Calculated properties

barium praseodymium ruthenium oxide (Ba2PrRuO6) [C2/m] by r²SCAN+rVV10 -> formation energy -2.70 eV per atom
RbLi6TaO6 [R-3m] by DFT (r2SCAN) -> formation energy -2.38 eV per atom
strontium zinc selenide (SrZnSe2) [P-4m2] by r²SCAN+rVV10 -> formation energy -1.28 eV per atom
SrZrTeO6 [P312] by hybrid DFT (HSE06) -> formation energy -2.40 eV per atom
magnesium arsenate [R-3m] by DFT (r2SCAN) -> formation energy -2.19 eV per atom [expt.: Mg3(AsO4)2 (phase not stated): formation enthalpy -3059.8 kJ/mol, or -2.4394 eV/atom (single crystal, 298.15 K)]
Ti10Ge3Si3 [P-62m] by DFT (r2SCAN) -> formation energy -0.77 eV per atom
magnesium aluminum oxide (Mg7Al22O40) [Cm] by DFT (r2SCAN) -> formation energy -3.24 eV per atom
barium hafnium nitride (BaHfN2) [P4/nmm] by DFT (r2SCAN) -> formation energy -1.57 eV per atom